Calculated properties

[DFT-r2SCAN] Mo5Ga (P-3m1): enthalpy of formation = 0.00 eV atom⁻¹
[r²SCAN+rVV10] tetragonal Ba3Ge2Si2Te (#121): enthalpy of formation = -0.90 eV atom⁻¹
[DFT-r2SCAN] orthorhombic CsLiB2C14 (#51): enthalpy of formation = -0.14 eV atom⁻¹
[DFT-r2SCAN] triclinic Ag3NbO4 (#2): enthalpy of formation = -1.31 eV atom⁻¹